Simulation summary

Crystal  Space group  Method  Remark  E_form [eV per atom]
orthorhombic RuPdPtNi  Pmmm, No. 47  vdW-DF-cx  -  0.13
monoclinic RbSrFe4As4  C2/m, No. 12  PBE  doubtful: it includes the strain energy of another functional's geometry  -0.37